| crystal | space group | system | method | remark | result |
|---|---|---|---|---|---|
| clean β-Si3N4(0001) surface | - | F atom (in F4W; bonded to W, and to Si of the surface) of reacted WF6 (split into F4W (on N and Si) and 2 × F (on Si)), coverage 0.67 per nm² | HSE06 ΔSCF on r2SCAN+rVV10 geometries | not checked against measurements; the surface is metastable, as it has a lower form; other products may be lower | core-level F 1s binding-energy shift (relative to F bonded to W in gaseous WF6) -0.12 eV |
| clean (0001) face of Al2O3 in the alpha phase | - | F atom (in F4Mo; bonded to Mo, and to Al of the surface) of reacted MoF6 (split into F4Mo (on Al and O) and 2 × F (on Al)), coverage 0.73 per nm² | r2SCAN ΔSCF on r2SCAN+rVV10 geometries | not checked against measurements; other products may be lower | core-level F 1s binding-energy shift (relative to F bonded to Mo in gaseous MoF6) -2.06 eV; initial-state part of the F 1s shift (relative to F bonded to Mo in gaseous MoF6) -1.68 eV; final-state (screening) part of the F 1s shift (relative to F bonded to Mo in gaseous MoF6) -0.38 eV |
| bare monoclinic HfO2(-111) | - | F atom (bonded to S; one of 5 alike) of intact adsorbed SF6, coverage 0.76 per nm² | HSE06 ΔSCF on r2SCAN+rVV10 geometries | not checked against measurements; less sure, as electrons probably drifted into a level that the hole pulls down | core-level F 1s binding-energy shift (relative to F bonded to S in gaseous SF6) -0.31 eV |
| a-SiO2 (4.1 OH/nm²) | - | F atom (in F3W; bonded to W; accepting an H bond from O; one of 3 alike) of the adsorbed product of the step O-H* + (O)2WF4* → (O)3WF3* + HF (earlier: WF6 binds at O-H and loses F as HF, then the grafted group loses F as HF to another O-H), coverage 0.69 per nm² | PBEsol ΔSCF on r2SCAN+rVV10 geometries | not checked against measurements; one small patch, and a learned potential made the glass; the surface is metastable, as it has a lower form; the product may have lower forms | core-level F 1s binding-energy shift (relative to F bonded to W in gaseous WF6) -1.82 eV |
| diamond cubic Si | Fd-3m | Ge on Si's site next to interstitial F, charge -1, atom: F with 1 Si at 1.88 Å, part of the defect | PBEsol ΔSCF on r2SCAN geometries | such values missed their lab check, which had only other elements; one k-point can split like atoms by about 0.3 eV | core-level F 1s binding-energy shift (relative to interstitial F at charge +1) -4.25 eV |
| (110) surface of molybdenum with a 2×1 superstructure of oxygen in threefold hollows at half-monolayer coverage | - | F atom (bonded to Si, and to Mo of the surface) of intact adsorbed SiF4, coverage 0.89 per nm² | PBEsol ΔSCF on r2SCAN+rVV10 geometries | not checked against measurements; partly dissociated, with a bond stretched by over 18%; at best metastable, as a reacted form is lower | core-level F 1s binding-energy shift (relative to F bonded to Si in gaseous SiF4, after adding the adsorbate-free surface's work function) -4.80 eV |
| InGaZnO4 (amorphous, bare surface) | - | F atom (bonded to C; one of 2 alike) of intact adsorbed CF2, coverage 0.86 per nm² | HSE06 ΔSCF on r2SCAN+rVV10 geometries | not checked against measurements; one small patch, and a learned potential made the glass; at best metastable, as a reacted form is lower; a bond of the surface opens | core-level F 1s binding-energy shift (relative to F bonded to C in gaseous CF2) -4.18 eV |